{"compound": "samarium rhodium germanide (SmRhGe3)", "space_group": "I4mm", "method": "r2SCAN", "remark": "4f moments left out", "magnetic moment [μ_B/atom]": 0.0}
{"compound": "SrAsCl", "space_group": "Pnma", "method": "PBE", "magnetic moment [μ_B/atom]": 0.0}